First-principles data

We ran HSE06 on a HfZr2NbN4(11-20) slab (R3m) (7.9 Å thin film) and found that its theoretical E_g is 0.00 eV.